Calculated properties

An N atom (bonded to 2 C and Zr; one of 2 alike) of intact adsorbed Zr(NMe2)4 on bare Ge(100), with buckled dimers (p(2×2)) (coverage 0.78 per nm²) was studied in PBEsol ΔSCF on r2SCAN+rVV10 geometries (remark: not checked against measurements), where its binding-energy shift of the N 1s photoelectron peak relative to the N site bonded to 2 C and Zr in the gas-phase TDMAZ precursor equals 0.09 eV.
The Ti_Al-Ca_Al associate in wurtzite aluminium nitride (charge 0, atom: N with 1 Ti at 1.85 Å, 2 Al at 1.87 Å and 1 Ca at 2.23 Å, 1.9 Å from the defect) was studied in r2SCAN ΔSCF (remark: such values missed their lab check), where its N 1s binding energy shift with respect to the pristine bulk equals -0.29 eV, its initial-state term of ΔE_B(N 1s) (defective minus perfect crystal) equals 0.11 eV and its ΔE_B(N 1s) due to final-state effects (vs. the pristine host) equals -0.40 eV.